DFT results

Compound	System	Method	Shortest bond from adsorbate Ru to surface Al [Å]	Shortest bond from adsorbate Ru to surface Ru [Å]	Shortest bond from adsorbate F to surface Al [Å]	Longest Ru-F bond length within the adsorbate [Å]
RuF3 on the Al-terminated (100) surface of RuAl precovered with 4.7 I/nm²	in-plane cell area 1.07 nm²	rev-vdW-DF2	2.50	3.09	1.76	2.13